Simulation summary

| Crystal | Symmetry | Method | Mean atomic volume [Å3/atom] |
|---|---|---|---|
| KZr₂CO₂ | P3̄m1 | r²SCAN | 13.9 |
| Ti₃Hg₄B₄ | P3̄m1 | r²SCAN | 14.1 |